Computed values

1. zircon-type thulium vanadate: DFT (r2SCAN) Tm root mean square displacement (1D RMSD) at 0 K 0.030 Å, V root mean square displacement (1D RMSD) at 0 K 0.036 Å, O root mean square displacement (1D RMSD) at 0 K 0.060 Å
2. L10 iron platinum (P4/mmm, no. 123): DFT (r2SCAN) Fe root mean square displacement (1D RMSD) at 0 K 0.043 Å, Pt root mean square displacement (1D RMSD) at 0 K 0.029 Å
3. Cs2NaCrF6 (R-3m): r2SCAN+U Cs root mean square displacement (1D RMSD) at 0 K 0.045 Å, Na root mean square displacement (1D RMSD) at 0 K 0.063 Å, Cr root mean square displacement (1D RMSD) at 0 K 0.041 Å, F root mean square displacement (1D RMSD) at 0 K 0.068 Å
4. ScSbO4 (Cmmm): DFT (r2SCAN) Sc root mean square displacement (1D RMSD) at 0 K 0.040 Å, Sb root mean square displacement (1D RMSD) at 0 K 0.028 Å, O root mean square displacement (1D RMSD) at 0 K 0.053 Å
5. CaLaAlO4 (I4mm, no. 107): DFT (r2SCAN) Ca root mean square displacement (1D RMSD) at 0 K 0.049 Å, La root mean square displacement (1D RMSD) at 0 K 0.031 Å, Al root mean square displacement (1D RMSD) at 0 K 0.043 Å, O root mean square displacement (1D RMSD) at 0 K 0.058 Å
6. diindium pentatelluride(I): r2SCAN+rVV10 In root mean square displacement (1D RMSD) at 0 K 0.047 Å, Te root mean square displacement (1D RMSD) at 0 K 0.045 Å
7. HgZn3Se4 (Pmn21): r2SCAN+rVV10 Hg root mean square displacement (1D RMSD) at 0 K 0.044 Å, Zn root mean square displacement (1D RMSD) at 0 K 0.049 Å, Se root mean square displacement (1D RMSD) at 0 K 0.043 Å
8. Mn3PS8 (R-3m, no. 166): r2SCAN+rVV10 Mn root mean square displacement (1D RMSD) at 0 K 0.042 Å, P root mean square displacement (1D RMSD) at 0 K 0.048 Å, S root mean square displacement (1D RMSD) at 0 K 0.049 Å
9. Cr3B4 (Immm, no. 71): DFT (r2SCAN) Cr root mean square displacement (1D RMSD) at 0 K 0.037 Å, B root mean square displacement (1D RMSD) at 0 K 0.052 Å
10. Ti2Pt2AlSb (I-42d, no. 122): DFT (r2SCAN) Ti root mean square displacement (1D RMSD) at 0 K 0.040 Å, Pt root mean square displacement (1D RMSD) at 0 K 0.029 Å, Al root mean square displacement (1D RMSD) at 0 K 0.048 Å, Sb root mean square displacement (1D RMSD) at 0 K 0.032 Å
11. AgGaSnSe4 (I-4, no. 82): r2SCAN+rVV10 Ag root mean square displacement (1D RMSD) at 0 K 0.053 Å, Ga root mean square displacement (1D RMSD) at 0 K 0.047 Å, Sn root mean square displacement (1D RMSD) at 0 K 0.040 Å, Se root mean square displacement (1D RMSD) at 0 K 0.046 Å
12. ZnNiFeF6 (P42nm): r2SCAN+U Zn root mean square displacement (1D RMSD) at 0 K 0.042 Å, Ni root mean square displacement (1D RMSD) at 0 K 0.040 Å, Fe root mean square displacement (1D RMSD) at 0 K 0.042 Å, F root mean square displacement (1D RMSD) at 0 K 0.062 Å